Simulation summary

F$_2$OZr in Pca2$_1$; r2SCAN+rVV10 (remark: elastically unstable); C11: 189 GPa; C12: 6.1 GPa; C13: 73.7 GPa; C22: 60.5 GPa; C23: 5.2 GPa; C33: 229 GPa
Bi$_2$O$_5$Sr$_2$ in P2$_1$/c; r²SCAN; C46: -8.4 GPa
BaCuS$_3$ in P2$_1$; r2SCAN+rVV10; C11: 80.0 GPa; C12: 24.2 GPa; C13: 41.4 GPa; C22: 69.8 GPa; C23: 40.8 GPa; C33: 64.3 GPa
Co$_2$InSc$_6$ in Immm; r²SCAN; C44: 35.9 GPa; C55: 47.8 GPa; C66: 45.1 GPa
MgTiCu4Al2 in P4/mmm; r²SCAN; C11: 249 GPa; C12: 20.9 GPa; C13: 98.0 GPa; C33: 180 GPa; C44: 86.0 GPa; C66: 25.0 GPa
Mn$_2$NiP$_2$V in Pmc2$_1$; r²SCAN; C11: 209 GPa; C12: 80.5 GPa; C13: 76.3 GPa; C22: 236 GPa; C23: 43.3 GPa; C33: 217 GPa
SbP4O12 in P-1; r²SCAN; C24: -9.4 GPa; C25: -3.2 GPa; C26: 2.0 GPa; C34: -18.0 GPa; C35: -3.6 GPa; C36: 12.7 GPa
NiPdSn$_4$ in P4/mmm; r²SCAN; C11: 129 GPa; C12: 74.0 GPa; C13: 70.8 GPa; C33: 137 GPa; C44: 27.5 GPa; C66: 34.9 GPa
Ba$_3$P$_6$Si$_4$ in P2$_1$/m; r²SCAN; C46: 0.0 GPa
KPr(SeO4)2 in P21/c; r²SCAN; C44: 26.8 GPa; C55: 25.9 GPa; C66: 22.4 GPa; C15: 0.0 GPa; C25: -2.1 GPa; C35: 7.0 GPa
LiNb$_3$O$_8$ in Cmcm; r²SCAN (remark: elastically unstable); C44: 29.9 GPa; C55: 20.6 GPa; C66: -4.3 GPa
HfNNb in P4/nmm; r²SCAN; C11: 354 GPa; C12: 127 GPa; C13: 155 GPa; C33: 410 GPa; C44: 116 GPa; C66: 137 GPa